First-principles data

At the r²SCAN+rVV10 level, NiGe(111) with an Au(001) overlayer shows an equilibrium wetting angle θ$_{eq}$ of 58 °.
According to HSE, Rb$_4$MnPu$_3$S$_8$ (space group R$\bar{3}$m) has a calculated energy band gap of 0.61 eV.
According to r²SCAN, the 197Au Mössbauer spectrum of Ca$_2$Au$_2$Ga$_3$ (space group C2/m) has a QS(Au) of -1.02 mm/s, an electric field gradient V$_{zz}$ at Au of -9.20 ×10²¹ V/m² and a quadrupole asymmetry parameter for gold of 0.54.
At the r²SCAN with spin–orbit coupling level, MoSeS (space group P-6m2) (remark: The undoped crystal's own electrons and holes change the coefficient by 10 μV/K or more up to 10¹⁸ per cm³ at 600 K and up to 10¹⁹ at 900 K, and the second set's often at heavier doping and lower temperature too. Those values hang on the gap, and on giving electrons and holes the same relaxation time. r2SCAN usually makes a gap too narrow. HSE06 gives these bands a gap of 0.97 eV) shows an intrinsic charge-carrier density (n$_i$, 300 K) of 1.5e+14 cm^-3.
According to r²SCAN, a neutral Sn monovacancy (V$_\text{Sn}$) in Zr$_5$GaSn$_3$ (space group P6$_3$/mcm) (at the Sn-rich extreme) (remark: ends as Ga on Sn's site beside a vacancy of Ga) has a change in total magnetic moment of 0.0 μ_B.
At the r²SCAN+rVV10 level, the 197Au Mössbauer spectrum of Ba$_2$PdAuP$_2$ (space group P$\bar{6}$m2) shows a QS(Au) of 5.32 mm/s, an electric field gradient V$_{zz}$ at Au of 50.2 ×10²¹ V/m² and a quadrupole asymmetry parameter for gold of 0.00.
According to HSE, a Se monovacancy (V$_\text{Se}$) in CaYAuSe$_3$ (space group P2$_1$/m) (crystallographic site 2e, x/a = 0.68, y/b = 0.25, z/c = 0.47) (remark: further charges may be stable) has an ε(2+/0) − E$_v$ of 0.05 eV and an E$_c$ − ε(2+/0) of 0.41 eV.
At the r²SCAN level, BaHg2TcF8 (space group P-1) shows an absolute value of the nuclear quadrupole coupling constant of mercury of 499 MHz and a max. NQR freq. (Hg) of 250 MHz.